O* on Mo(110) was studied in rev-vdW-DF2, where its shortest bond from adsorbate O to surface Mo equals 2.03 Å.